[HSE] V_O near the interface of orthorhombic Hf₀.₅Zr₀.₅O₂ with its (100) face on amorphous Al₂O₃, 5.9 Å into the orthorhombic Hf0.5Zr0.5O2 from interface 1, at a site bonded to 1 Hf + 2 Zr (remark: one site in one model; a metastable level; this method missed its lab check): transition level above valence band of orthorhombic Hf0.5Zr0.5O2 (+1/0) = 4.13 eV, transition level below conduction band of orthorhombic Hf0.5Zr0.5O2 (+1/0) = 1.43 eV, transition level above valence band of amorphous Al2O3 (+1/0) = 3.92 eV, transition level below conduction band of amorphous Al2O3 (+1/0) = 1.52 eV, transition level above valence band of orthorhombic Hf0.5Zr0.5O2 (0/-1) = 5.09 eV, transition level below conduction band of orthorhombic Hf0.5Zr0.5O2 (0/-1) = 0.48 eV